Computed values

At the PET-OMat-S+D3(BJ) (machine-learned potential) level, InSbSTe2 (R3m) shows a cell volume per atom of 28 Å^3/atom.
At the PET-OMat-S (machine-learned potential) level, the (0001) surface of 4H-Cu (P63/mmc) (14.7 Å film) shows a surface formation energy of 1.4 J m-2. When Cu (fcc, Fm-3m) is measured, the mean surface energy is 1.75 J/m².
At the r²SCAN level, the neutral Fe vacancy (V(Fe)) in FeSbO4 (ferric antimonate) (Cmmm) (supercell of 24 atoms) shows a calculated highest occupied to lowest unoccupied eigenvalue gap of 0.000 eV.
According to SevenNet-0 (machine-learned potential), COZr2 (R-3m) has a formation energy from the elements of -1.8 eV atom⁻¹.
According to MACE-MPA-0+D3(BJ) (machine-learned potential), the (010) surface of ScCu2InO4 (C2/m) (6.5 Å film) has a surface formation energy of 1.2 J m-2.
At the GGA-PBE level, Al3As2Ga2P3 (100) (Imm2) (4.0 Å thin film) shows a surface formation energy of 0.6 J m-2.
According to optB86b-vdW, the (001) face of titanium niobium nitride (TiNbN2) (I4_1/amd) (8.6 Å thin film) has an electronic density of states near the Fermi level (within about 0.2 eV) of 0.488 states/eV per atom.
At the GGA-PBE level, the neutral O vacancy (V(O)) (site 1 of 2) in Fe2TeO6 (iron(III) tellurate) (P4_2/mnm) (supercell of 36 atoms) (remark: not the ground state) shows an electronic density of states near the Fermi level (within about 0.4 eV) of 0.492 states/eV per atom, a spin polarisation near the Fermi level of -43.27 %, a net μ_spin per cell of 29.75 μ_B and a largest local magnetic moment (spin contribution) of 3.416 μ_B.
At the HSE06@PBE level, GeN4Si2 (P1) shows a calculated largest Eg near the Fermi energy of 5.035 eV and a calculated highest occupied to lowest unoccupied eigenvalue gap of 5.035 eV.
According to MACE-MPA-0 (machine-learned potential), GeNiPtSi (010) (Pmc2_1) (5.9 Å thin film) has a surface formation energy of 1.4 J m-2.
At the GGA-PBE level, the (110) surface of TiNiSi (F-43m) (9.9 Å film) shows a mean nearest-neighbour distance of 2.353 angstrom, a separation of the film's two opposite outermost atomic planes of 7.873 angstrom and a shortest interatomic distance of 2.312 angstrom.
According to GGA-PBEsol, intermetallic Co3Pd2 (I4/mmm) has a net magnetic moment μ of 1.2 μB per atom.
At the GGA-PBE level, the neutral O vacancy (V(O)) (next to 1 Ge and 2 Si) in GeO4Si (P2_1/c) (supercell of 36 atoms) shows a calculated largest Eg near the Fermi energy of 2.725 eV and a calculated highest occupied to lowest unoccupied eigenvalue gap of 2.725 eV.
According to vdW-DF-cx, the (11-20) face of titanium niobium aluminum carbide (TiNb4AlC2) (P-6m2) (4.6 Å thin film) has a workfunction of 3.4 eV.
At the r²SCAN level, pyrite-type germanium oxide (001) (9.5 Å thin film) shows a VBM depth below vacuum of 8.0 eV.
According to GGA-PBEsol, Ge3Si5 (Amm2) (with +4.5% equibiaxial strain applied parallel to (001)) has a calculated highest occupied to lowest unoccupied eigenvalue gap of 0.000 eV.
At the r²SCAN level, Pb at the Al position (Pb(Al)) in AlAsInP (R3m) (1 in every 7 substituted) shows a calculated largest Eg near the Fermi energy of 0.990 eV and a calculated highest occupied to lowest unoccupied eigenvalue gap of 0.000 eV.
According to GGA-PBE, CSiTi2 (100) (P2_1/m) (4.7 Å thin film) has a mean nearest-neighbour distance of 2.252 angstrom, a separation of the film's two opposite outermost atomic planes of 3.240 angstrom and a shortest interatomic distance of 2.118 angstrom.
According to GGA-PBEsol, the (11-20) surface of CuPt-ordered In2PAs (R3m) (4.2 Å film) has a surface formation energy of 0.5 J m-2.
According to GGA-PBE, magnesium zinc sulfide (Mg5ZnS6) (P31m) (remark: doubtful: it includes the strain energy of another functional's geometry) has a ΔH_mix relative to ZnS (P63mc) and MgS (P63mc) of 4.374 meV atom⁻¹.
At the GGA-PBE level, a (100) film of NbSiAs (about 10 Å thick) shows an electronic density of states near the Fermi level (within about 0.2 eV) of 0.411 states/eV per atom.
At the GGA-PBEsol level, indium gallium scandium nitride (In3GaSc2N6) (Cm) shows a cell volume per atom of 14 Å^3/atom.
According to PBE+D3(BJ), As at the Se position (As(Se)) in SbSeI (antimony selenide iodide) (Pnma) (1 in every 8 substituted) has a substitution energy of 1.5 eV.
At the GGA-PBE level, a sheet of TiSnSe4 (P2/m) (2 layers) shows an electronic density of states near the Fermi level (within about 0.2 eV) of 0.226 states/eV per atom.
According to r2SCAN+SOC, WC-type tantalum(IV) carbide (11-20) (6.0 Å thin film) has a workfunction of 4.0 eV. As measured, TaC (Fm-3m) has a work function of 3.8 eV.
At the r²SCAN level, HfB2 (hafnium diboride) (Cmmm) shows a calculated band gap of 0.0 eV. In the lab, HfB2 (phase not stated) shows a band gap of 0 eV (metallic, no gap).
According to rSCAN, a (001) surface slab of CsI (caesium iodide) (roughly 12 Å in thickness, outermost Cs sites occupied by Rb) has an electron affinity (EA) of 1.7 eV.
According to LDA, O6Se2Si (P2_1/c) (remark: doubtful) has an average electron effective mass of 1.16 m_0.
According to LDA, a neutral Mg-on-Zn antisite in MgZnSe2 (R-3m) (28-atom cell, from the pure elements) (remark: doubtful: it includes the strain energy of another functional's geometry) has a formation enthalpy of -1.9 eV.
At the r2SCAN+D3(BJ) level, the (100) face of indium silver telluride (InAgTe2) (P-42_1m) (3.7 Å thin film) shows an electron affinity (EA) of 4.5 eV.
According to GGA-PBEsol, Ba2Pb2ZrNb3O12 (I4mm) has a cell volume per atom of 14 Å^3/atom.
According to PET-OMat-S (machine-learned potential), the (11-20) face of scandium gallium nitride (ScGaN2) (P3m1) (8.5 Å thin film) has a surface formation energy of 1.3 J m-2.